First-principles data

Pd4Au5, (100) film, about 8 Å thick ({110} on the underlying cubic axes), with Ag for the outermost Au; HSE12s+SOC; density of electronic states g(E) within roughly 0.2 eV on either side of the Fermi level 0.372 states/eV per atom
YAgSn [P63mc], (10-10) surface, 4.0 Å film; WC; density of electronic states g(E) within roughly 0.2 eV on either side of the Fermi level 0.877 states/eV per atom
ZrTiSe$_{2}$Te$_{2}$ [P2/m], 2D sheet, 3 layers; HSE06+D3(BJ); density of electronic states g(E) within roughly 0.2 eV on either side of the Fermi level 0.119 states/eV per atom
NbCo$_{4}$Al$_{5}$(110) slab [P4/mmm], 8.0 Å film; HSE; density of electronic states g(E) within roughly 0.2 eV on either side of the Fermi level 0.394 states/eV per atom
Sc$_{3}$RhNi$_{2}$Sn$_{3}$(10-10) slab [P-62m], 6.3 Å film; r²SCAN+rVV10; density of electronic states g(E) within roughly 0.2 eV on either side of the Fermi level 0.667 states/eV per atom
Pd$_{2}$Si (dipalladium silicide) [Fm-3m], (111) surface, 13.1 Å film; r²SCAN; density of electronic states g(E) within roughly 0.2 eV on either side of the Fermi level 0.415 states/eV per atom
LaAu$_{2}$In [P6$_{3}$/mmc]; AM05; density of electronic states g(E) within roughly 0.2 eV on either side of the Fermi level 0.625 states/eV per atom
Ag$_{2}$In$_{3}$(100) slab [P4/mbm], 3.7 Å film; GGA-PBEsol (remark: doubtful); density of electronic states g(E) within roughly 0.2 eV on either side of the Fermi level 0.428 states/eV per atom
W$_{4}$AlSe$_{8}$(001) slab [F-43m], 10.1 Å film; r²SCAN+D3(BJ)+SOC; density of electronic states g(E) within roughly 0.2 eV on either side of the Fermi level 0.368 states/eV per atom
Hf5TaFe4 [P4/mmm], (101) surface, 9.2 Å film; SOGGA; density of electronic states g(E) within roughly 0.2 eV on either side of the Fermi level 0.818 states/eV per atom
TaSn$_{2}$(11-20) slab [P6$_{2}$22], 11.6 Å film; r²SCAN; density of electronic states g(E) within roughly 0.2 eV on either side of the Fermi level 0.540 states/eV per atom
Ta$_{4}$CN(010) slab [C2/m], 6.2 Å film; r²SCAN+D3(BJ); density of electronic states g(E) within roughly 0.2 eV on either side of the Fermi level 0.710 states/eV per atom
V$_{8}$Au [I4/mmm]; r²SCAN+D3(BJ)-ATM; density of electronic states g(E) within roughly 0.2 eV on either side of the Fermi level 0.947 states/eV per atom
Sr$_{4}$Mg$_{3}$Al [P4/mmm]; r²SCAN+rVV10; density of electronic states g(E) within roughly 0.2 eV on either side of the Fermi level 0.746 states/eV per atom
CuSe2 [P63/mmc], (11-20) surface, 9.5 Å film; r²SCAN+rVV10; density of electronic states g(E) within roughly 0.2 eV on either side of the Fermi level 0.556 states/eV per atom
MgYNi$_{2}$Si$_{2}$ [P-3m1]; MGGAC; density of electronic states g(E) within roughly 0.2 eV on either side of the Fermi level 0.470 states/eV per atom